Calculated properties

1. KTaO3 [Pm-3m], +1.2% shear strain between [001] and [110]: HSEsol (remark: without LO-TO splitting) ω_max(Γ) 553 cm⁻¹; vs measured: unstrained KTaO3 (cubic perovskite, Pm-3m): highest zone-centre phonon 838 cm⁻¹ (232 K, infrared reflectance)